We ran PET-OMAD-S (machine-learned potential) on TiPt$_{3}$Al$_{5}$ in Imm2 and found that its formation energy is -0.81 eV per atom.